Simulation summary

Co2CuAl3 (C2/m) by PET-OMat-S (machine-learned potential) (remark: without LO-TO splitting) → top optical phonon 363 cm-1
SnGeSb4S8 (Cm) by SevenNet-0 (machine-learned potential) (remark: without LO-TO splitting) → top optical phonon 277 cm-1
HfZrGe2O8 (I-4m2), -3% biaxial strain in the (001) plane by DFT-PBEsol (remark: without LO-TO splitting) → top optical phonon 944 cm-1
SnGeSi6 (R3m), +2.4% biaxial strain in the (0001) plane by GFN1-xTB (tight binding) (remark: without LO-TO splitting) → top optical phonon 440 cm-1